Q: What does PBE+D3(BJ) give for a two-dimensional structure of Br₂Cd (two monolayers in the same orientation, bromine above cadmium)?
A: The E_vac − E_CBM is 4.13 eV.

Q: What does PBE+D3(BJ) give for a sheet of GeSSe (remark: doubtful)?
A: The E_vac − E_CBM is 5.48 eV.

Q: What does PW91 give for a sheet of WSeTe (two layers, parallel, Te over a hollow) (remark: doubtful)?
A: The E_vac − E_CBM is 4.31 eV.

Task: estimate the HSE06 result for a two-dimensional structure of Sb₂SeTe₂ (bilayer, one layer rotated by 180°, Se directly above Te) (remark: doubtful).
Answer: E_vac − E_CBM 3.96 eV

Q: What does HSE06 give for a sheet of WS2 (two layers, parallel, S over S)?
A: The E_vac − E_CBM is 3.65 eV.

Q: What does PBE+D3(BJ) give for a two-dimensional structure of MoSSe (two monolayers in the same orientation, sulfur above selenium) (remark: doubtful)?
A: The E_vac − E_CBM is 3.56 eV.

Task: estimate the rev-vdW-DF2 result for a two-dimensional structure of Br₂Co.
Answer: E_vac − E_CBM 5.97 eV

Task: estimate the MS2 result for a sheet of SnS2 (two layers, parallel, S over a deeper S).
Answer: E_vac − E_CBM 5.09 eV

Task: estimate the r²SCAN+rVV10 result for a two-dimensional structure of Bi₂PbTe₄ (two monolayers in the same orientation, tellurium above bismuth).
Answer: E_vac − E_CBM 4.32 eV

Task: estimate the LDA result for a two-dimensional structure of Al₂SSe (two monolayers in the same orientation, selenium above sulfur).
Answer: E_vac − E_CBM 4.12 eV

Task: estimate the HSE06 result for a two-dimensional structure of BiGe₂SbSe₅ (remark: doubtful).
Answer: E_vac − E_CBM 4.62 eV

Task: estimate the LDA result for a two-dimensional structure of CGe (two monolayers stacked with a 180° twist, carbon above carbon).
Answer: E_vac − E_CBM 2.96 eV

Task: estimate the PBE0@PBE result for a sheet of InGaSe2 (two layers, turned 180°, Se over In) (remark: doubtful).
Answer: E_vac − E_CBM 4.13 eV

Task: estimate the LDA result for a sheet of BiSbTe3 (two layers, turned 180°, Te over a deeper Te) (remark: doubtful).
Answer: E_vac − E_CBM 4.58 eV

Q: What does HSE06@PBE give for a two-dimensional structure of GaInS₂ (two stacked monolayers, same orientation, sulfur over hollow sites) (remark: doubtful)?
A: The E_vac − E_CBM is 3.95 eV.

Task: estimate the HSE06@PBE result for a two-dimensional structure of In₂SSe (bilayer, one layer rotated by 180°, S directly above In) (remark: doubtful).
Answer: E_vac − E_CBM 4.25 eV

Q: What does PBE+D3(BJ) give for a sheet of BiSbSTe2 (two layers, parallel, Te over Sb) (remark: doubtful)?
A: The E_vac − E_CBM is 4.32 eV.

Task: estimate the HSE06 result for a sheet of LaLuGeI2 (remark: doubtful).
Answer: E_vac − E_CBM 4.12 eV

Task: estimate the rev-vdW-DF2 result for a sheet of MoTe2 (two layers, turned 180°, Te over a hollow).
Answer: E_vac − E_CBM 4.02 eV

Task: estimate the HSE06 result for a two-dimensional structure of InTe (bilayer, parallel stacking, Te over Te).
Answer: E_vac − E_CBM 3.68 eV

Task: estimate the r²SCAN+rVV10 result for a two-dimensional structure of HgPbTe₂ (two monolayers in the same orientation, tellurium above mercury) (remark: doubtful).
Answer: E_vac − E_CBM 4.76 eV

Q: What does PBE+rVV10L give for a sheet of PtSe2?
A: The E_vac − E_CBM is 4.36 eV.

Task: estimate the RPBE+D3 result for a two-dimensional structure of Bi₂Te₃ (two monolayers stacked with a 180° twist, tellurium above tellurium).
Answer: E_vac − E_CBM 3.58 eV

Q: What does SCAN give for a two-dimensional structure of GaInTe₂ (remark: doubtful)?
A: The E_vac − E_CBM is 4.02 eV.